{"formula": "hydrogen interstitial (H_i) in the vicinity of the monolayer MoS2/a-Al2O3 interface", "case": "depth 0.1 Å in 1L-MoS2 (from interface 2), 1 O neighbours at q = +1, 1 Al neighbours at q = -1", "xc": "r2SCAN+rVV10", "remark": "one site in one model; one charge is only metastable; includes a wider rearrangement of the stack; not converged with the cell's size; its depth differs with its charge; the same calculation in HSE06 missed its lab check", "ε(+1/0) − E_VBM (monolayer MoS2) [eV]": 4.94}